crystal	symmetry	theory	remark	magnetic moment [Bohr magnetons per atom]
ZrPdBi	F-43m	PBE	-	0.00
C2 N2 S3 Zr1	P-1	r2SCAN	-	0.00
Ca3 N1 Na1	P6_3/mmc	r²SCAN+rVV10	-	0.00
tetragonal PrVO4	I4_1/amd	r2SCAN	4f moments left out	0.00
NaLiSO4	P31c	r2SCAN	-	0.00
ordered Cs0.5Rb0.5CuSe	P2_1/m	r²SCAN+rVV10	-	0.00
Ag2 O7 P2 Zn1	P4_2/mnm	r2SCAN	-	0.00
Hf1 Rb2 Se3	C2/c	r²SCAN+rVV10	-	0.00
B1 H4 Rb1	P4_2/nmc	r2SCAN	-	0.00
F6 Pb1 Zr1	P2/c	r²SCAN+rVV10	-	0.00
Ag1 O3 P1	P2_12_12_1	r2SCAN	-	0.00
Cl3 Cs1 Zn1	Amm2	r2SCAN	-	0.00